Al3Zr (zirconium trialuminide) (#139), interstitial F atom, D023 structure by r2SCAN (remark: not checked against measurements) -> formation energy above that of the most favorable F site, at the Al-rich extreme where the formation energy of a native defect falls to zero 1.31 eV, formation energy above that of the most favorable F site, at the Zr-rich extreme where the formation energy of a native defect falls to zero 0.00 eV, ΔEf relative to the most stable F site (midpoint chemical potentials) 0.00 eV